According to r²SCAN+rVV10//rev-vdW-DF2, Si-terminated TiSi(210) (unit cell with b < c < a) with an adsorbed layer of SiH3 (0.97 nm² cell) (remark: not checked against measurements) has a mean formation energy per adsorbate (8.2 per nm², against SiH4(g) and H2(g)) of -0.44 eV.
At the rev-vdW-DF2 level, carbon interstitial in the subsurface region of Rh(100) (1.7 C atoms/nm², most stable site up to 2.15 Å deep) (remark: this method missed its lab check on pure metals) shows an absorption energy (C taken from gaseous CH4 minus 2 H2, negative if exothermic) of 1.97 eV and an energy relative to C on the surface of 1.38 eV.
According to transition-state theory with Eckart tunneling on ωB97M-V//ωB97X-D3(BJ), the gas-phase silylation Ir(CH2CHCHCH2)Cp + SiH4 → Ir(CH2CHCHCH2)(SiH3) + CpH (remark: not checked against measurements; in ωB97M-V at 300 °C it's limited by the products' separation, so only an upper bound) has a log10 of the rate constant in cm³ molecule⁻¹ s⁻¹ (100 °C, high-pressure limit) of -35.1, a log10 of the rate constant in cm³ molecule⁻¹ s⁻¹ (200 °C, high-pressure limit) of -29.0, a log10 of the rate constant in cm³ molecule⁻¹ s⁻¹ (300 °C, high-pressure limit) of -25.0 and a log10 of the rate constant in cm³ molecule⁻¹ s⁻¹ (400 °C, high-pressure limit) of -22.5.
According to LDA, anatase-type TiO2 with Zr occupying 2 of the Ti sites in 8 formula units (one quasi-random cell, stress-free) (remark: the same calculation in r2SCAN+rVV10 missed its lab check; these methods wrongly put other TiO2 phases below rutile) has an energy relative to the rutile phase of -41.2 meV per formula unit.
At the PBE0-D3(BJ)//ωB97X-D3(BJ) level, the gas-phase ion-pair formation e⁻ + AuCl(C2H4) → Au(C2H4)⁺ + Cl⁻ + e⁻ (remark: not checked against measurements) shows a thermochemical threshold energy at 0 K of 7.75 eV.
At the HSE06 ΔSCF level, a Ga atom (bonded to 4 O at 1.78 to 1.86 Å; 0.6 Å into the β-Ga2O3 from the interface) in a stack of a-SiO2/(010) β-Ga2O3 heterostructure (remark: atoms' shifts narrowly missed their lab check; one small model of the interface) shows a core-level Ga 2p binding-energy shift (relative to the mean line inside the β-Ga2O3) of -0.07 eV.
According to r²SCAN, an O atom (bonded to 2 Ga and 1 Zn; to 1 In, 1 Ga and 1 Zn without the defect; 3.59 Å from the defect) at an O vacancy (charge 0; the missing O was bonded to 1 In and 2 Ga; nearest metals Ga at 1.9 Å, In at 2.2 Å, Ga at 3.0 Å, In at 3.0 Å and Zn at 3.5 Å) in am-InGaZnO4 (remark: such values missed their lab check; a learned potential made the glass; includes a lasting rearrangement of the glass) has a quadrupole coupling C_Q of ¹⁷O of 5.34 MHz and a field-gradient asymmetry η of 0.78.
At the a collision-limit estimate on r²SCAN-D4//PBE0-D3(BJ) level, the gas-phase reaction W(NH2)6 → W(NH2)5 + NH2 (remark: not checked against measurements) shows a log10 of an upper bound on the high-pressure rate constant in s⁻¹ (200 °C) of -4.5, a log10 of an upper bound on the high-pressure rate constant in s⁻¹ (300 °C) of -0.2 and a log10 of an upper bound on the high-pressure rate constant in s⁻¹ (400 °C) of 2.8.
According to r²SCAN+rVV10, a C atom (in C8H24N4Ta; bonded to 3 H and N; C-N 1.47 Å; one of 6 alike) of reacted Ta(NMe2)5 (split into C8H24N4Ta (on W) and C2H6N (on W)) on bare W(110) (coverage 0.88 per nm²) (remark: other products may be lower) has a bond length C-H of 1.10 Å and a height above the adsorbate-free surface's top heavy atom of 2.9 Å.
According to ωB97M-V//ωB97X-D3(BJ), gaseous RhF3 (name: rhodium trifluoride) (remark: a ground state's spin is unsure) has a Rh 4d share of the extra electron's orbital in the relaxed anion of 75 %, a F 2p share of the extra electron's orbital in the relaxed anion of 21 % and a root-mean-square radius of the extra electron's orbital in the relaxed anion of 1.2 Å.
According to RPBE//rev-vdW-DF2, SiH3Br(ads) → SiH2Br(ads) + H(ads) on the Mo(111) surface (remark: it probably has a faster way to split) has an activation barrier from the adsorbed reactant of 0.03 eV and an energy of the transition state relative to the gas-phase reactant of -1.24 eV.
According to PBE0-D3(BJ)/SMD//B3LYP-D4 with 12 explicit outer waters, the aqueous half-reaction [MnF3(H2O)3] + e⁻ ⇌ [MnF3(H2O)3]⁻ (remark: the method's mean absolute error on like measurements is 0.19 V) has a standard reduction potential vs SHE of 0.68 V.